Simulation summary

We ran DFT-HSE06 on the strontium magnesium titanium oxide SrMg₂Ti₂O₇ (Imm2) and found that its calculated band-gap energy is 3.76 eV.
When intermetallic Hf₂NiAl (Pmm2) is calculated with DFT-HSE06, the calculated band-gap energy is 0.00 eV.